Formula; Symmetry; System; Theory; Remark; Isotropic part of the ²⁹Si hyperfine tensor [MHz]; ²⁹Si anisotropic hyperfine parameter b (with A∥ = a + 2b) [MHz]
4H-SiC; P63mc; B on Si's site next to F on C's site, 4H polytype, charge +1, spin 1/2, on the hexagonal site of Si and the quasi-cubic site of C, about C1 symmetry, nucleus: Si with 4 C at 1.88 to 1.89 Å, 2.89 Å from the atom with the most spin; HSE; "this charge is never the stable one; the isotropic part lacks core polarization"; -31.4; -1.72
diamond cubic Si; Fd-3m; Pt on Si's site next to Se on Si's site, charge 0, spin 1, about C3v symmetry, nucleus: Si with 4 Si at 2.36 Å, 3.81 Å from the atom with the most spin, mean of 6 alike; r2SCAN on HSE06 geometries; "the ground state is unsure; sensitive to the k-mesh; rough, as it's sensitive to the k-mesh; the isotropic part lacks core polarization"; -21.1; -1.86